Simulation summary

1. α-GeTe (R3m), interstitial Li: hybrid DFT (HSE06) closest lithium–tellurium distance, charge state +1 2.68 Å